r2SCAN+rVV10 predicts that Tl2Mg3Cl8 (C2/m) has a volume of 26.8 Å³ per atom.
G0W0@r2SCAN (with r2SCAN's spin-orbit coupling added) gives orthorhombic BiSbS₃ (Pnma) a theoretical least direct gap by G0W0 with spin-orbit coupling of 1.51 eV and a theoretical excess of the least direct gap over the band gap by G0W0 with spin-orbit coupling of 0.08 eV.
the study of doping limits (r2SCAN+rVV10, against HSE06's band edges) predicts that CuAu-ordered AlGaAs₂ has a p-type doping limit above the valence-band top of -0.50 eV and a n-type doping limit below the conduction-band bottom of -0.231 eV.
DFT (r2SCAN) gives rhombohedral Co₇Gd₂ a net moment of 0.48 μB per atom. In experiments on Co7Gd2 (phase not stated), the saturation moment per atom is 0.267 μB (4.2 K, crystalline compound).
r2SCAN, against HSE06's band edges gives N on O's site in AgMoO2(PO4) (P21/c) a defect's donor level, below the conduction-band bottom of 2.42 eV, a defect's deepest level, from the nearer band edge of 1.44 eV, a defect's acceptor level, above the valence-band top of 1.44 eV, a defect's classical barrier to capture of 0.48 eV and a peak energy of the acceptor's emission of 1.18 eV.
DFT (r2SCAN) gives hexagonal Nd₅Ge₃N (P6₃/mcm) a density of 7.11 g/cm³, an energy above competing phases of 33 meV/atom and a states at Fermi level of 0.12 per eV per atom.
r2SCAN+rVV10 gives the (310) surface plane of tetragonal AgTh₂ (I4/mcm) a surface energy of 1.43 J/m².
DFT (r2SCAN) predicts that rhombohedral Al₇Ti₆ (R3̄m) has a shear modulus of 97 GPa and a Young's modulus of 227 GPa.
DFT (r2SCAN) predicts that the (100) surface plane of orthorhombic FeMn₅ (Cmmm) has a surface energy of 1.77 J/m².
r2SCAN+rVV10 gives Tb2PbTe (I41/amd) an energy of formation of -1.24 eV per atom.
DFT (r2SCAN) gives triclinic TaSc₇B₂₄O₄₈ (P1) a shear modulus of 27 GPa and a Young's modulus of 67 GPa.
r2SCAN+rVV10 predicts that trigonal Mg₅Te₄Se (P3m1) has a flatness of the equilibrium shape of 1 and a mean surface energy of the equilibrium shape of 0.54 J/m².
DFT (r2SCAN) gives monoclinic CrAl₂Li₃O₆ (C2/m) a theoretical band gap of 3.69 eV.
DFT (r2SCAN) gives orthorhombic CuBa₂S₃ (Immm) a shear modulus of 27 GPa and a Young's modulus of 68 GPa.
DFT (r2SCAN) gives rhombohedral ZrHf₃C₂ (R3̄m) an energy of formation of -0.77 eV per atom.
r2SCANh predicts that tetragonal Sr₂₄Ti₇O₄₀C (I4̄m2) has a volume of 14.8 Å³ per atom.